Simulation summary

We ran r2SCAN+rVV10 on Sr4Sb2S (I-42d) and found that its K0 is 35 GPa. We ran r²SCAN on Pt8GaAlGe6 (Pm) and found that its K0 is 163 GPa. We ran r²SCAN on GaLiN₄Sr₂Zn₂ (C2/m, no. 12) and found that its K0 is 113 GPa. When Cu₆Ga₄LaO₂₄Rh₄Y (Fd3̄, no. 203) is calculated with r²SCAN, the K0 is 230 GPa. When Sc2HfC2Bi2 (R-3m) is calculated with r2SCAN+D4, the K0 is 64 GPa. When KHf3N4 (P63/mmc) is calculated with r2SCAN+rVV10, the K0 is 166 GPa. We ran r²SCAN on Li₃Nb₆O₁₁ (P3̄m1, no. 164) and found that its K0 is 124 GPa. When BaBiF₆Rb (Cc, no. 9) is calculated with r2SCAN+U, the K0 is 44 GPa. We ran r²SCAN on PdRuSi₂ (P2₁, no. 4) and found that its K0 is 218 GPa. We ran r²SCAN on Co₂NPt₂ (I4/mmm, no. 139) and found that its K0 is 231 GPa. When FeGeO₃ (P1, no. 1) is calculated with r2SCAN+U, the K0 is 197 GPa. As measured, FeGeO3 (phase not stated) has a bulk modulus of 90 GPa. When F₁₅NaTa₂Zn₂ (P2/c, no. 13) is calculated with r²SCAN, the K0 is 13 GPa. We ran r²SCAN on Pd3Ag (Pm-3m) and found that its K0 is 159 GPa. When P₂Te₃ (P2₁/c, no. 14) is calculated with r2SCAN+rVV10, the K0 is 19 GPa. When F₇GaPd (P2₁/c, no. 14) is calculated with r2SCAN+rVV10, the K0 is 38 GPa. We ran r²SCAN on AuHf (P4/nmm, no. 129) and found that its K0 is 153 GPa. When HgSe₂Zn (I4̄2d, no. 122) is calculated with r2SCAN+rVV10, the K0 is 60 GPa. We ran r²SCAN on CuS₂Sc (C2/m, no. 12) and found that its K0 is 77 GPa. When Mg₂Pb₃Se₅ (R3̄m, no. 166) is calculated with r2SCAN+rVV10, the K0 is 59 GPa. We ran r²SCAN on CuN₃₆Ti₃₅ (P4/mmm, no. 123) and found that its K0 is 294 GPa. When O₁₂Si₅Zn₂ (C2, no. 5) is calculated with r²SCAN, the K0 is 50 GPa. When TlCaN (P4/nmm) is calculated with r²SCAN, the K0 is 65 GPa. We ran r2SCAN+rVV10 on IPaS₂ (Cmcm, no. 63) and found that its K0 is 37 GPa. We ran r2SCAN+rVV10 on CaO₁₂Pb₂Te₂Zn (P3̄, no. 147) and found that its K0 is 114 GPa.